At the r2SCAN level, Ta₃Nb₂Au (#123) (remark: metallic, and in good metals electrons carry most of the heat) shows a Pugh's ratio B/G of 3.69, a longitudinal wave speed cL of 4.33 km s⁻¹, a shear-wave speed cs of 1.93 km s⁻¹, a Debye velocity of 2.18 km s⁻¹, a Debye temperature (ΘD) of 248 K and a minimum lattice thermal conductivity of 0.67 W/mK.

At the r²SCAN+rVV10 level, Cs2RbSb2Cl9 (P-3m1) shows a Pugh's ratio B/G of 1.93, a longitudinal wave speed cL of 2.79 km s⁻¹, a shear-wave speed cs of 1.55 km s⁻¹, a Debye velocity of 1.72 km s⁻¹, a Debye temperature (ΘD) of 162 K and a minimum lattice thermal conductivity of 0.33 W/mK.

According to r²SCAN+U, Cs2UBr6 (Fm-3m) has a Pugh's ratio B/G of 2.03, a longitudinal wave speed cL of 1.96 km s⁻¹, a shear-wave speed cs of 1.07 km s⁻¹, a Debye velocity of 1.19 km s⁻¹, a Debye temperature (ΘD) of 104 K and a minimum lattice thermal conductivity of 0.20 W/mK.

At the r²SCAN+rVV10 level, BaAu₂GeSeS₃ (#1) shows a Pugh's ratio B/G of 3.11, a longitudinal wave speed cL of 2.85 km s⁻¹, a shear-wave speed cs of 1.35 km s⁻¹, a Debye velocity of 1.52 km s⁻¹, a Debye temperature (ΘD) of 154 K and a minimum lattice thermal conductivity of 0.36 W/mK.

At the r²SCAN+rVV10 level, C₁₂H₁₉BiN₂O₄S (#7) shows a Pugh's ratio B/G of 2.10, a longitudinal wave speed cL of 2.60 km s⁻¹, a shear-wave speed cs of 1.40 km s⁻¹, a Debye velocity of 1.57 km s⁻¹, a Debye temperature (ΘD) of 215 K and a minimum lattice thermal conductivity of 0.64 W/mK.

According to r2SCAN, SmCo₂Al₈ (#55) (remark: metallic, and in good metals electrons carry most of the heat) has a Pugh's ratio B/G of 1.47, a longitudinal wave speed cL of 6.85 km s⁻¹, a shear-wave speed cs of 4.09 km s⁻¹, a Debye velocity of 4.53 km s⁻¹, a Debye temperature (ΘD) of 536 K and a minimum lattice thermal conductivity of 1.3 W/mK.

At the r2SCAN level, CaInF5 (Immm) shows a Pugh's ratio B/G of 2.76, a longitudinal wave speed cL of 5.54 km s⁻¹, a shear-wave speed cs of 2.74 km s⁻¹, a Debye velocity of 3.07 km s⁻¹, a Debye temperature (ΘD) of 358 K and a minimum lattice thermal conductivity of 0.94 W/mK.

At the r²SCAN+rVV10 level, Sr₂(CN₂)I₂ (#12) shows a Pugh's ratio B/G of 2.19, a longitudinal wave speed cL of 2.57 km s⁻¹, a shear-wave speed cs of 1.37 km s⁻¹, a Debye velocity of 1.53 km s⁻¹, a Debye temperature (ΘD) of 151 K and a minimum lattice thermal conductivity of 0.32 W/mK.

According to r²SCAN+rVV10, BaZnOTe (#156) has a Pugh's ratio B/G of 2.35, a longitudinal wave speed cL of 3.70 km s⁻¹, a shear-wave speed cs of 1.93 km s⁻¹, a Debye velocity of 2.16 km s⁻¹, a Debye temperature (ΘD) of 219 K and a minimum lattice thermal conductivity of 0.49 W/mK.